DFT results

compound; space group; method; electron effective mass [m₀]
C10H10Cl4OTi2; P21/c; r²SCAN+rVV10; 11.00